Simulation summary

| Compound | Space group | Theory | Result |
|---|---|---|---|
| rhombohedral La2Rh3In | No. 166 | r2SCAN | mean net atomic charge of La from Bader analysis 1.32 e; mean net atomic charge of Rh from Bader analysis -0.94 e; mean net atomic charge of In from Bader analysis 0.17 e |
| ScRuSn | Cmcm | r2SCAN | mean net atomic charge of Sc from Bader analysis 1.47 e; mean net atomic charge of Ru from Bader analysis -1.08 e; mean net atomic charge of Sn from Bader analysis -0.39 e |
| hexagonal LaZnIn | No. 194 | r2SCAN | mean net atomic charge of La from Bader analysis 1.40 e; mean net atomic charge of Zn from Bader analysis -0.48 e; mean net atomic charge of In from Bader analysis -0.91 e |
| Pt3P2S8 | P-3m1 | r2SCAN+rVV10 | mean net atomic charge of Pt from Bader analysis 0.30 e; mean net atomic charge of P from Bader analysis 1.59 e; mean net atomic charge of S from Bader analysis -0.51 e |
| monoclinic BaIr2SnSb | No. 11 | r2SCAN | mean net atomic charge of Ba from Bader analysis 1.29 e; mean net atomic charge of Ir from Bader analysis -1.07 e; mean net atomic charge of Sn from Bader analysis 0.51 e; mean net atomic charge of Sb from Bader analysis 0.35 e |
| orthorhombic Rb2BrClF8 | No. 71 | r2SCAN | mean net atomic charge of Rb from Bader analysis 0.94 e; mean net atomic charge of Br from Bader analysis 1.52 e; mean net atomic charge of Cl from Bader analysis 1.22 e; mean net atomic charge of F from Bader analysis -0.58 e |
| monoclinic MnFe2AlC | No. 12 | r2SCAN | mean net atomic charge of Mn from Bader analysis 0.36 e; mean net atomic charge of Fe from Bader analysis 0.16 e; mean net atomic charge of Al from Bader analysis 0.85 e; mean net atomic charge of C from Bader analysis -1.52 e |
| orthorhombic BiF3 | No. 44 | r2SCAN+rVV10 | mean net atomic charge of Bi from Bader analysis 2.28 e; mean net atomic charge of F from Bader analysis -0.76 e |
| rhombohedral La2ZnZrO6 | No. 148 | r2SCAN | mean net atomic charge of La from Bader analysis 2.13 e; mean net atomic charge of Zn from Bader analysis 1.37 e; mean net atomic charge of Zr from Bader analysis 2.59 e; mean net atomic charge of O from Bader analysis -1.37 e |
| monoclinic Ca4AgIn | No. 11 | r2SCAN | mean net atomic charge of Ca from Bader analysis 1.23 e; mean net atomic charge of Ag from Bader analysis -2.21 e; mean net atomic charge of In from Bader analysis -2.71 e |
| Sn6Se5S | C2/m | r2SCAN+rVV10 | mean net atomic charge of Sn from Bader analysis 0.94 e; mean net atomic charge of Se from Bader analysis -0.92 e; mean net atomic charge of S from Bader analysis -1.04 e |
| orthorhombic SiTe2 | No. 72 | r2SCAN+rVV10 | mean net atomic charge of Si from Bader analysis 0.90 e; mean net atomic charge of Te from Bader analysis -0.45 e |
| B2 CoGa | - | r2SCAN | mean net atomic charge of Co from Bader analysis -0.33 e; mean net atomic charge of Ga from Bader analysis 0.33 e |
| monoclinic Zr2RhGe2 | No. 12 | r2SCAN | mean net atomic charge of Zr from Bader analysis 1.48 e; mean net atomic charge of Rh from Bader analysis -1.07 e; mean net atomic charge of Ge from Bader analysis -0.94 e |
| rhombohedral KNiAsO4 | No. 148 | r2SCAN+U | mean net atomic charge of K from Bader analysis 0.87 e; mean net atomic charge of Ni from Bader analysis 1.39 e; mean net atomic charge of As from Bader analysis 2.78 e; mean net atomic charge of O from Bader analysis -1.26 e |
| CaRh2Sn2 | P4/nmm | r2SCAN | mean net atomic charge of Ca from Bader analysis 1.46 e; mean net atomic charge of Rh from Bader analysis -1.00 e; mean net atomic charge of Sn from Bader analysis 0.27 e |